formula & space group & case & theory & remark & result \\
\hline
fcc Rh(111) with a Cl coverage of 4.0 atoms/nm², randomly deposited and annealed & - & sample-averaged (N = 2), 100 Å² surface area per cell & r2SCAN + Boltzmann transport & this method missed its lab check & non-specularity 1 − p of electron scattering (0 if specular) 0.901; excess resistivity × film thickness per surface, thick-film limit 4.68 μΩ cm nm \\
wurtzite ZnO & P63mc & N on O's site next to a vacancy of O, in its lowest form at each charge & r2SCAN & not checked against measurements & relaxation volume in charge state -1 with the Fermi level at the valence band maximum -8.4 Å³; relaxation volume at charge -1, Fermi level at the bottom of the conduction band -10.1 Å³; formation energy shift per percent of tensile biaxial (001) strain, q = -1, at E$_{F}$ = E$_{V}$ 99 meV/%; dE_f/dε for uniaxial stress ∥ [100] (ε > 0 in tension, q = -1, E$_{F}$ = E$_{VBM}$, min. over orientations) 23 meV/%; max ∂E$_{form}$/∂ε for [100] uniaxial stress, tension positive, maximum taken over orientations, charge state q = -1, ε$_{F}$ = VBM 32 meV/% \\
amorphous InGaZnO4 & - & O atom (of a hydroxyl; neighbours Zn at 2.00 Å (which has 4 O), In at 2.17 Å (3 O); H at 0.976 Å; 0.98 Å from the defect) at interstitial H (charge -1; as a hydroxyl; nearest metals In at 2.6 Å, Zn at 2.6 Å, Ga at 2.7 Å, Ga at 2.8 Å and In at 3.0 Å) & r2SCAN & not checked against measurements; a learned potential made the glass; metals trap two of the electrons, and in HSE06 such forms are almost never as stable as charge +1; includes a lasting rearrangement of the glass; without the cell's charged background, about 0.2 eV higher per unit of positive charge; with the core hole its sign may differ & initial-state O 1s core-level shift (CLS) from the mean O binding energy in the defect-free film -0.20 eV; initial-state contribution to the O 1s binding energy shift, referenced to the same atom with no defect present 0.37 eV \\
the gas-phase abstraction SiH2I2 + Cl → SiHI2 + HCl & - & - & ωB97X-D3(BJ) & - & R_Si–H (reacting bond in reactant 1) 1.48 Å; BO_Mayer(Si–H) of the reacting bond in reactant 1 0.94; Si partial charge in the first reactant (Hirshfeld scheme) 0.24 e \\
a-Al$_{2}$O$_{3}$ (7.2 OH/nm²) & - & surface O atom (bonded to H and 2 Al, and to Hf of the adsorbate; donating an H bond to O; 1.3 Å below the adsorbate-free surface's top heavy atom) beside intact adsorbed HfI4, coverage 0.90 × 10¹⁴ cm⁻² & PBEsol ΔSCF on r2SCAN+rVV10 geometries & its lab check passed, but had no case like this; one small patch, and a learned potential made the glass; the surface is metastable, as it has a lower form; a bond of the surface opens & O 1s BE (vs. E$_{vac}$ of the adsorbate-free surface, one-point calibration to experiment) 537.14 eV; oxygen 1s core-electron binding energy shift (ΔCEBE) from the same level in the substrate 1.10 eV \\
O diffusion along the coincidence interface of Cu(111) with bcc Ta(110) & - & 14:10 lattice match, 10.2° rotation, strains of 3.1% and -2.7% in Ta & r2SCAN & this method missed its lab check; an idealized interface & energy of substitutional O relative to the lowest-energy O configuration there 0.90 eV; energy difference between interstitial O and the most stable state of O there 0.00 eV \\
formation of [Zr(C$_{2}$H$_{3}$O$_{2}$)(OH)$_{3}$(H$_{2}$O)$_{2}$] and H$_{2}$O from [Zr(OH)$_{4}$(H$_{2}$O)$_{2}$] and C$_{2}$H$_{4}$O$_{2}$ in aqueous solution & - & ligand, in any protonation state: acetate & r2SCAN-D4/SMD//B3LYP-D4 with 12 explicit outer waters & not checked against measurements, and ωB97M-V/SMD's mean absolute error on binding constants is 1.8 log units & log K at 25 °C 3.7 \\
bcc W(110) / 7 atomic planes of Ta-terminated rock-salt TaN(111) / fcc Cu(111) junction & - & bottom-up layer order, 10:9:12 surface meshes in the common cell, largest strain 4.1%, in-plane misorientation of close-packed rows 0° between layers 1 and 2 and 29° between layers 2 and 3 & PBEsol & the same calculation in r2SCAN missed its lab check; an idealized interface; a lower structure may exist & work of adhesion (W$_{adh}$) of the TaN interlayer to the lower W 6.56 J/m²; W$_{ad}$ between the TaN and the upper Cu 4.15 J/m² \\
free-standing (110) film of 5 cation layers cut from zinc blende (F-43m) GaN & - & 4.5 x 4.5 x 4.5 Å reference cell for hkl, uncovered surfaces & r2SCAN+rVV10 & not checked against measurements & cation-plane spacing d(1–2), numbered from the outermost plane, mean of top and bottom 1.350 Å; cation-plane spacing d(2–3), numbered from the outermost plane, mean of top and bottom 1.633 Å \\
cubic LuAl$_{3}$ & Pm$\bar{3}$m, No. 221 & 0.2 atomic percent excess lutetium & r2SCAN + transition-state theory with r2SCAN vibrations & this method missed its lab check on diffusion in compounds; a lower path may exist & activation energy for net-transport (non-tracer) diffusion of whole formula units at 300 °C 1.72 eV; log10 D of whole formula units (D in cm²/s, net transport, not tracer) at 100 °C -26.6; log10 D of whole formula units (D in cm²/s, net transport, not tracer) at 300 °C -18.5; log10 D of whole formula units (D in cm²/s, net transport, not tracer) at 400 °C -16.3; Arrhenius prefactor of the formula-unit diffusivity for net mass transport, non-tracer 0.0004 cm²/s; ΔV* for diffusion of whole formula units (net transport, not tracer) 0.99 atomic volumes \\
hexagonal tungsten monocarbide (WC) & P$\bar{6}$m2, No. 187 & O bound to the C vacancy, O adjacent to 6 W and 8 C & PBEsol on rescaled r2SCAN geometries & not checked against measurements & binding energy of interstitial oxygen to the vacancy excluding ZPE (positive for attraction) 6.62 eV; E$_{b}$(O–vacancy) for interstitial O (positive = bound, incl. r²SCAN ZPE) 6.68 eV \\
3C-gallium(III) phosphide & - & H diffusing interstitially, path: the lowest for long-range travel, charge +1 & HSE06 & not checked against measurements & lowest eigenvalue of the saddle-point elastic dipole tensor relative to the orientation-averaged ground state (positive for lattice expansion) -7.3 eV; second-largest eigenvalue of the migration dipole tensor P$_{sad}$ − ⟨P$_{gs}$⟩, ground state averaged over its orientations, positive sign for dilation -1.7 eV; largest principal value of the saddle-point elastic dipole tensor relative to the orientationally averaged ground-state dipole tensor (positive for lattice expansion) -1.7 eV \\
dissociation of RuO$_{3}$F into RuO$_{2}$F and O in the gas phase & - & - & CCSD(T)//ωB97X-D3(BJ) & not checked against measurements; some of this molecule's thresholds have a large triples correction & ΔE$_{diss}$(0 K) 3.22 eV \\
GaMe3 adsorbed on Si(110), with one H on each top Si atom & - & non-dissociative adsorption, θ = 0.80 nm⁻² & ωB97M-V//r2SCAN+rVV10 & not checked against measurements & electronic adsorption energy ΔE$_{ads}$, exothermic negative -0.46 eV \\
Cl–Se pair (neutral atoms, isolated) & - & pair energy minus the sum of the isolated-atom energies, lowest state found & scalar-relativistic r2SCAN & not checked against measurements & interaction energy ΔE$_{int}$ at 0.5 Å 1138.6 eV; interaction energy ΔE$_{int}$ at 0.6 Å 626.4 eV; interaction energy ΔE$_{int}$ at 0.7 Å 373.4 eV; interaction energy ΔE$_{int}$ at 0.8 Å 238.5 eV; interaction energy ΔE$_{int}$ at 0.9 Å 157.2 eV; interaction energy ΔE$_{int}$ at 1 Å 104.0 eV \\
m-hafnium dioxide & - & F-on-O substitution next to the H interstitial (F$_\text{O}$–H$_\text{i}$), O site, CN = 3 (Hf), d$_{avg}$ = 2.08 Å, M = 1 μB (q = +1), 0 μB (q = 0), metastable at q = 0 & HISS & one charge is never the lowest (negative U); a lower electronic state was found; the host also self-traps holes; such values missed their lab check & emission linewidth at 0 K for hole capture by the 0 charge state 0.50 eV \\